- Ge, substitutional Nb impurity (Nb_Ge): DFT-HSE06 (remark: a further charge may be stable; this method missed its lab check) highest stable charge 0.00 e, lowest stable charge -1 e
- ordered Mg0.25Zn0.75Se (P-43m), substitutional Ag impurity at the Zn site (Ag_Zn), alloy with ordered site occupancies: DD-RSH-CAM (remark: this method missed its lab check) highest stable charge 1 e, lowest stable charge -1 e
- O4 Sn1 Zn2 (P4_122), substitutional Be impurity at the Zn site (Be_Zn), at the 4a Wyckoff position with 6 O nearest neighbours, average distance 2.13 Å: DD-RSH-CAM (remark: the carriers may be the host's own; a charge may not be stable) highest stable charge 2 e
- ordered GeSe0.75S0.25 (P-1), substitutional Ag impurity at the Ge site (Ag_Ge), ordered alloy, Wyckoff 2i, site coordination 1 S + 2 Se, d_avg = 2.53 Å: r²SCAN+rVV10 with HSE06 band edges (remark: a further charge may be stable; this method missed its lab check) highest stable charge 0.00 e
- zinc-blende ZnS (F-43m), interstitial Cu: DFT-HSE06 (remark: a lower state may be missing; this method missed its lab check) highest stable charge 1 e, lowest stable charge 0.00 e
- stibnite Sb2S3, substitutional Cl impurity at the S site (Cl_S), 4c site, 3-fold coordinated by antimony, average site–Sb distance 2.75 Å: r²SCAN+rVV10 with HSE06 band edges (remark: this method missed its lab check) highest stable charge 1 e, lowest stable charge -1 e
- ordered Mg0.5Zn0.5Se (P-4m2), substitutional P impurity at the Mg site (P_Mg), alloy with ordered site occupancies: DFT-HSE06 highest stable charge 3 e, lowest stable charge -1 e
- zeta-Nb2O5, substitutional Hf impurity at the Nb site (Hf_Nb): r²SCAN with HSE06 band edges (remark: this method missed its lab check) highest stable charge 1 e, lowest stable charge -1 e
- HfSiO4 (I41/amd), Re on Hf's site: r²SCAN with HSE06 band edges highest stable charge 3 e
- ordered Hf0.5Zr0.5O2 (P2_1), substitutional Sr impurity at the Zr site (Sr_Zr), alloy with ordered site occupancies: DFT-HSE06 (remark: the carriers may be the host's own; a charge may not be stable) highest stable charge 2 e
- Aurivillius-phase SrBi2Ta2O9 (Cmc2_1), substitutional Mo impurity at the Ta site (Mo_Ta): DD-RSH-CAM highest stable charge 1 e, lowest stable charge -1 e
- 3R-MoS2 (R3m), Bi on Mo's site: DFT-HSE06 (remark: this method missed its lab check) highest stable charge 0.00 e
- MgAl2O4 spinel (Fd-3m), Zr on Al's site: DFT-HSE06 (remark: this method missed its lab check) highest stable charge 1 e, lowest stable charge -1 e
- rhombohedral Bi2Se3 (R-3m), Re on Bi's site: r²SCAN+rVV10 with HSE06 band edges (remark: a charge may not be stable; a further charge may be stable; this method missed its lab check) highest stable charge 2 e
- ordered In0.75Al0.25As (P-43m), substitutional Pb impurity at the In site (Pb_In), alloy with ordered site occupancies: DFT-HSE06 (remark: this method missed its lab check) highest stable charge 1 e, lowest stable charge 0.00 e
- CdI2-type HfS2, Pd interstitial (Pd_i): DFT-HSE06 (remark: a lower state may be missing; a further charge may be stable; this method missed its lab check) highest stable charge 2 e, lowest stable charge 0.00 e
- zinc-blende CdS (F-43m), Pb on Cd's site: DD-RSH-CAM (remark: a further charge may be stable) highest stable charge 2 e, lowest stable charge 0.00 e
- titanium ad-atom on a free-standing TiS3 sheet one layer thick: DFT-HSE06 highest stable charge 1 e, lowest stable charge 0.00 e
- t-Te, Ti interstitial (Ti_i): DFT-HSE06 (remark: a lower state may be missing; a charge may not be stable; a further charge may be stable; this method missed its lab check) highest stable charge 3 e
- InAl7N8 (Cm), Be on Al's site, an ordered alloy, on the 4b site with 4 N neighbours at a mean 1.89 Å: DFT-HSE06 (remark: a further charge may be stable; not checked against measurements) highest stable charge 1 e
- Ga7AlAs8 (F-43m), C on As's site, an ordered alloy, on the 16e site with 1 Al + 3 Ga neighbours at a mean 2.45 Å: DD-RSH-CAM (remark: this method missed its lab check) highest stable charge 0.00 e, lowest stable charge -1 e
- β-MoSi2 (P6_222), P interstitial (P_i): DD-RSH-CAM (remark: a lower state may be missing; a charge may not be stable; a further charge may be stable; this method missed its lab check) highest stable charge 1 e
- wurtzite InN (P63mc), Ir on In's site: r²SCAN with HSE06 band edges (remark: a charge may not be stable; this method missed its lab check) highest stable charge 3 e
- ordered In0.5Al0.5P (P-4m2), Ti interstitial (Ti_i): r²SCAN with HSE06 band edges (remark: a lower state may be missing; a charge may not be stable) highest stable charge 4 e, lowest stable charge -1 e